Simulation summary

| Compound | Space group | Case | Method | Remark | Result |
|---|---|---|---|---|---|
| aminated monoclinic HfO₂(001) with 3.8 bridging NH₂ and 3.8 bridging OH per square nanometre | - | band of the antisymmetric Si-C stretch of CH3 bonded to Si (mixed with the rock of CH3 bonded to Si; 2 modes per cell) at the reacting site after the step N-H* + SiMe3(NMe2) → N-SiMe3* + HNMe2, cell area 1.1 nm² | rev-vdW-DF2 | not checked against measurements; the product may have lower forms | infrared intensity (per cell, field normal to the surface) 0.2 km/mol |
| clean m-ZrO₂(-111) | - | surface Zr atom (bonded to 6 O, and to O of the adsorbate; 1.3 Å below the adsorbate-free surface's top heavy atom) beside intact adsorbed H2O, adsorbate coverage of 0.75 per nm² | r²SCAN+rVV10 | at best metastable, as a reacted form is lower | shortest bond length Zr-O 2.10 Å; longest bond length Zr-O 2.21 Å; bond length Zr-O (to the adsorbate) 2.26 Å |
| β-Si₃N₄(0001) with NH₂ and NH coverages of 6.0 and 6.0 nm⁻² | - | band of the symmetric C-H stretch of CH3 bonded to O (2 modes per cell) at the reacting site after the step N-H* + SiPh(OMe)3 → N-SiPh(OMe)2* + MeOH, cell area 1.5 nm² | DFT-PBEsol | such values missed their lab check in r2SCAN+rVV10; the product may have lower forms | harmonic wavenumber (intensity-weighted mean) 2909 cm-1 |
| 1 ML H(fcc)/Ru(0001) | - | surface Ru atom (bonded to H and 12 Ru; 2.1 Å below the adsorbate-free surface's top heavy atom; one of 3 alike) beside intact adsorbed SiH2(NHtBu)2, adsorbate coverage of 0.63 per nm² | PBEsol ΔSCF on r²SCAN+rVV10 geometries | its lab check passed, but had no case like this; at best metastable, as a reacted form is lower | core-level Ru 3d5/2 binding energy (from the Fermi level, calibrated to one measured line) 280.02 eV; core-level Ru 3d5/2 binding-energy shift (relative to the substrate's own line) 0.03 eV |
| ordered Hf₀.₅Zr₀.₅O₂ | Pc, No. 7 | F_O-La_Hf, polar orthorhombic phase, Hf and Zr in alternate (001) planes, charge -1, spin 1/2, on the O site with 1 Hf and 2 Zr at a mean 2.11 Å, about C1 symmetry, nucleus: Hf with 7 O at 2.05 to 2.25 Å, 3.21 Å from the atom with the most spin | PBEsol on HSE06 geometries | hardly checked against measurements for such a metal; the isotropic part lacks core polarization | isotropic ¹⁷⁷Hf hyperfine coupling a -2.71 MHz; axial ¹⁷⁷Hf hyperfine coupling b (A∥ = a + 2b) 4.22 MHz |
| corundum (Al₂O₃) | - | C_O-Ga_Al, charge +3, spin 1/2, about C1 symmetry, nucleus: O with 3 Al at 1.82 to 1.96 Å and 1 Ga at 1.91 Å, 2.69 Å from the atom with the most spin | hybrid DFT (HSE06) | - | isotropic ¹⁷O hyperfine coupling a -12.4 MHz; axial ¹⁷O hyperfine coupling b (A∥ = a + 2b) -6.44 MHz; quadrupole coupling eQVzz/h of ¹⁷O 2.66 MHz; field-gradient asymmetry η 0.85; net spin on the atom (in its Voronoi cell) 0.035 electrons; net s spin on the atom (in its PAW sphere) 0.002 electrons |
| α-cristobalite SiO₂(101) with a surface Si-CH₃ density of 4.9 nm⁻² | - | etch step (*O)3Si(CH3) + HF(g) + HF(g) → (*O)3SiF + CH4(g) + HF(g) (HF replacing CH3, with a second HF as the proton's relay), 1.63 nm² surface cell | HSE06-D3(BJ)//r²SCAN+rVV10 with a ωB97M-V cluster correction | r2SCAN+rVV10 missed its lab check on barriers | activation barrier (from the adsorbed state) 2.38 eV; transition-state energy (relative to the separated reactants) 1.56 eV; reverse barrier (from the adsorbed products) 3.51 eV |
| an interstitial H2 molecule in amorphous In-Ga-Zn oxide (In:Ga:Zn = 4:1:1) | - | mean over sites beside voids | HISS + transition-state theory with r²SCAN prefactors | a learned potential made the glass; not checked against measurements | log10 of the lowest-barrier hop's rate per second (charge 0, H2 moves to another place, at 100 °C) -0.4 |
| Mo₃Si | Pm-3n, No. 223 | Pᵢ center, another low-energy configuration, P with 5 Mo and 2 Si neighbors and 1.22 Å from the closest Mo site of the perfect crystal, host Mo pushed off-site | DFT (r2SCAN) | - | vibrational energy ħω of P in the fixed host (lowest of three modes) 26 meV; vibrational energy ħω of P in the fixed host (middle of three modes) 43 meV; vibrational energy ħω of P in the fixed host (highest of three modes) 73 meV |
| wurtzite AlN | - | Cr_Al center, neutral charge state, spin magnetic moment 3 μ_B | DFT (r2SCAN) | - | displacement of Cr from the lattice site 0.08 Å |
| H-passivated Si(110) surface with one H per top-layer Si | - | ordered monolayer of the alkene C20H40 (Si-H* + R-CH=CH2 → Si-CH2CH2R*, R = octadecyl), grafting density 3.19 molecules/nm², 2 per simulation cell | rev-vdW-DF2 | this kind of calculation missed its lab check; such changes were mostly too negative | change in work function on coating (the step in the vacuum level, with no band bending) -0.54 eV |
| elementary step CF₃C(O)CCO* + * → CC(CF₃)O* + CO* on Rh(100) | - | - | harmonic transition-state theory on r²SCAN+rVV10//rev-vdW-DF2 | the same calculation in rev-vdW-DF2 missed its lab check on barriers | log10 of the forward rate constant in s⁻¹ (200 °C) 7.8; log10 of the forward rate constant in s⁻¹ (300 °C) 8.8; log10 of the forward rate constant in s⁻¹ (400 °C) 9.4; log10 of the backward rate constant in s⁻¹ (300 °C, per site at unit coverages) 1.0 |
| SiC | P6₃mc, No. 186 | Mo on Si's site at the C core of the Frank partial of vacancy type, polytype 4H, Burgers vector b = 1/4[0001], line sense ⟨11-20⟩, fault lying in (0001), best core structure located, defects 12.3 Å apart along the core | dielectric-dependent r²SCAN hybrid on r²SCAN geometries | the same calculation in r2SCAN missed its lab check in Si | binding energy to the dislocation (positive if they attract, charge 0) 2.34 eV |
| TiSi | Pnma | Ta on Ti's site, rich limits set by the pure elements or spontaneous vacancies, ignoring other compounds | RPBE on r²SCAN geometries | not checked against measurements | solution energy (Ti-rich, Ta from bulk Ta) 0.49 eV; solution energy (Si-rich, Ta from bulk Ta) -0.99 eV |
| CO* → C* + O* on mixed Ni/Si-terminated NiSi(111) with 8.6 CO/nm² preadsorbed | - | surface cell area 1.16 nm² | RPBE//rev-vdW-DF2 | the layer rearranges into a higher form than its reference, and a lower one may exist; the barrier may be far too high, as the path may not begin at the reactant's lowest pose; the surface itself rearranges | activation barrier from the adsorbed reactant 1.58 eV |
| amorphous SrTiO3 | - | reaction Ti-O + HCl → Ti-Cl + H-O of one molecule with one Ti-O bond, at one 1.8 Å bond picked for a low transition state, with the attacked Ti bonded to 5 O, and the leaving O to 2 Ti and 1 Sr at angles of 95° and 143° to the bond | r²SCAN on r²SCAN+rVV10 geometries | the same calculation in r2SCAN+rVV10 missed its lab check on reaction energies; a learned potential made the glass; other bonds change too; the search is unsure in glasses with a metal; the molecule falls apart with no barrier; the attacked bond doesn't fully break | reaction energy (from the free gas and the empty glass, negative if favourable) -1.03 eV |